* Bi2ZnZrO6 (R3), substitutional chromium impurity at the zirconium site (Cr_Zr), at the chemical potential limit most favorable to the defect: r2SCAN with HSE06 band edges formation energy with Fermi level at valence band top (charge -4) 13.70 eV
* Li4SeO5 (C2/c), (001) surface, ending in Li over O and Li, from the bulk band edges: HSE06 ionization energy 6.64 eV
* half-Heusler TiPtGe (F-43m), P on Ge's site, in the growth that favours it most: r2SCAN with HSE06 band edges (remark: further charges may be stable) formation energy with Fermi level at valence band top (charge +1) -0.32 eV, formation energy with Fermi level at valence band top (charge 0) 1.29 eV
* ordered In0.5Al0.5N (I-42d), substitutional magnesium impurity at the indium site (Mg_In): DD-RSH-CAM (remark: further charges may be stable) transition level above valence band (0/-1) 0.90 eV, transition level below conduction band (0/-1) 2.00 eV
* Sr3Al2As4 (C2/c), (110) facet, top layer AlAs, then Sr, from the bulk band edges: HSE06 electron affinity 2.14 eV
* ordered SrI0.5Br1.5 (R-3m): r2SCAN+rVV10 formation energy -2.25 eV per atom
* Cs3Tb2DyS6 (C2/m), electron self-trapping: r2SCAN+rVV10 (remark: no self-trapped carrier was found) trapping energy 0.00 eV
* Cs2RbBiF6 (Fm-3m), (100) surface, ending in RbBiF4 over F, from the bulk band edges: r2SCAN ionization energy 4.39 eV
* La4Pd3Ga (Pmm2), (001) surface, ending in La over Pd: r2SCAN work function 2.71 eV
* wurtzite gallium mononitride (P6_3mc), (11-20) facet, top layer GaN, then GaN, from the bulk band edges: r2SCAN ionization energy 6.03 eV; vs lab value: GaN (P63mc): ionisation energy = 7.5 eV (p-type; sum of electron affinity and band gap)
* Mg5Pd2 (P63/mmc), (10-10) surface, ending in half a plane of Mg over Mg: r2SCAN tensile surface stress averaged over directions 1.6 N/m
* polar orthorhombic hafnium(IV) oxide (Pca2_1), pair made of a substitutional zirconium impurity at the hafnium site and a vacant oxygen site (Zr_Hf–Va_O): PBE0 transition level above valence band (+2/+1) 4.07 eV, transition level above valence band (+1/0) 4.22 eV, transition level above valence band (0/-1) 5.61 eV, transition level above valence band (-1/-2) 5.83 eV